[DFT-r2SCAN] Ti3Ta2Ge3 (space group P63/mcm): electronic density of states N(EF) with SO coupling = 0.61 per eV per atom
[r2SCAN+rVV10] InSe3 (space group P1): B/G = 2.14, speed of longitudinal sound waves = 2.54 km/s, transverse elastic wave velocity vt = 1.36 km/s, average acoustic velocity = 1.52 km/s, Debye temperature θD = 148 K, amorphous limit of the lattice thermal conductivity = 0.31 W m-1 K-1
[r2SCAN+rVV10] BaAtF (space group P4/nmm): effective mass of electrons in the (001) plane = 0.37 m0, electron effective mass along the c axis = 1.1 m0
[DFT-r2SCAN] PtSb (space group P21/m): electronic density of states N(EF) with SO coupling = 0.42 per eV per atom
[r2SCAN+rVV10] ScGdH2Br4 (space group P-6m2): number of electrons in occupied 4p states per Br atom = 5.3, occupied Br 4p band centre relative to the VBM = -2.42 eV
[DFT-r2SCAN] Be3YP3 (space group R-3): energy above hull (E_hull) = 0.0 meV atom⁻¹, cohesive energy = 4.45 eV per atom, density ρ = 3.04 g/cm³
[DFT-r2SCAN] Sn4Cu2NbTi (space group P4mm): main component Vzz of the EFG tensor at Ti = -1.67 ×10²¹ V/m², ηQ(Ti) = 0.00, Ti quadrupolar coupling constant CQ (absolute value) = 9.98 MHz, Ti NQR frequency ν_NQR (highest line) = 2.14 MHz, main component Vzz of the EFG tensor at Nb = -5.18 ×10²¹ V/m², ηQ(Nb) = 0.00
[DFT-r2SCAN] Ga2Ni4Ba (space group P42/mnm): site-resolved magnetic moment (Ni) = 0.35 Bohr magnetons
[r2SCAN+rVV10] Ag3Rb2FrP2 (space group R-3m): conduction-band density-of-states effective mass = 0.34 m0, conduction-band effective DOS at 300 K = 4.9e+18 cm⁻³, energy separation to the next conduction band = 0.53 eV, hole effective mass = 0.92 m0, density of states effective mass of holes = 2.0 m0, NV (300 K) = 7e+19 cm⁻³
[DFT-r2SCAN] Ga4Rh5Mg (space group P4/mmm): Im ε_inter at ħω = 0.5 eV = 38, Im ε_inter at ħω = 0.75 eV = 21, Im ε_inter at ħω = 1 eV = 20, Im ε_inter at ħω = 1.25 eV = 23, Im ε_inter at ħω = 1.5 eV = 21, Im ε_inter at ħω = 2 eV = 17
[DFT-HSE06] Ca2Mn2C3 (space group C2/m): calculated Eg = 0.00 eV
[r2SCAN+rVV10] SnGaO2Cl (space group P21/m): mean net atomic charge of Ga from Bader analysis = 1.89 e, mean net atomic charge of Sn from Bader analysis = 1.43 e, mean net atomic charge of O from Bader analysis = -1.34 e, mean net atomic charge of Cl from Bader analysis = -0.64 e